DFT results

| Compound | System | Functional | Remark | Result |
|---|---|---|---|---|
| the reaction CH3OH* → CH3O* + H* on Mo(321) precovered with 2.7 CH2CHCH2 per nm² | 1.11 nm² cell | harmonic transition-state theory on optB88-vdW//rev-vdW-DF2 | the same calculation in rev-vdW-DF2 missed its lab check on clean surfaces' barriers | 200 °C forward rate constant, log10(k/s⁻¹) 13.0; 300 °C forward rate constant, log10(k/s⁻¹) 13.1; 400 °C forward rate constant, log10(k/s⁻¹) 13.1 |
| reaction Ru(Me-amd)2(CO)2* → Ru(Me-amd)(CO)2* + Me-amd* on Al-terminated RuAl(100) precovered with 13.6 H per nm² | 1.61 nm² cell, Me-amd: N,N'-dimethylacetamidinate | harmonic transition-state theory on rev-vdW-DF2 | this method missed its lab check on clean surfaces' barriers; the barrier may be far too high, as the path may not begin at the reactant's lowest pose; DFT didn't follow the whole path; may be too fast, as any rise to the separated fragments isn't counted | 200 °C forward rate constant, log10(k/s⁻¹) 0.2; 300 °C forward rate constant, log10(k/s⁻¹) 2.4; 400 °C forward rate constant, log10(k/s⁻¹) 3.9 |
| TaI₅* → TaI₄* + I* over Al-terminated Al₃Ta(110) in the presence of 5.0 C₂H₅ per nm² | 1.4 nm² cell | harmonic transition-state theory on r2SCAN+rVV10//rev-vdW-DF2 | the same calculation in rev-vdW-DF2 missed its lab check on clean surfaces' barriers; the layer rearranges into a higher form than its reference, and a lower one may exist; may be too fast, as any rise to the separated fragments isn't counted | 200 °C forward rate constant, log10(k/s⁻¹) 9.7; 300 °C forward rate constant, log10(k/s⁻¹) 10.2; 400 °C forward rate constant, log10(k/s⁻¹) 10.6 |
| WOF₄* → WOF₃* + F* on the Si-terminated tetragonal WSi₂(112) surface with 4.8 CH₃/nm² preadsorbed | 1.24 nm² cell | harmonic transition-state theory on optB88-vdW//rev-vdW-DF2 | the same calculation in rev-vdW-DF2 missed its lab check on clean surfaces' barriers; the layer rearranges into a higher form than its reference, and a lower one may exist; may be too fast, as any rise to the separated fragments isn't counted | 200 °C forward rate constant, log10(k/s⁻¹) -0.3; 300 °C forward rate constant, log10(k/s⁻¹) 1.8; 400 °C forward rate constant, log10(k/s⁻¹) 3.3; decadic logarithm of the reactive sticking coefficient at 300 °C in the absence of blocking by the layer -10.0 |